Computed values

* elpasolite-type Cs2AgInF6: PBEsol volume 18.3 Å³/atom